Computed values

compound & system & functional & remark & emission width at 0 K (electron capture at charge 0) [eV] \\
\hline
baddeleyite-type hafnium oxide & chromium incorporated on the hafnium sublattice ($\mathrm{Cr_{Hf}}$), overall spin moment 2 μB when the defect charge is 0, 3 μB when it is -1 & r2SCAN & such values missed their lab check & 0.58 \\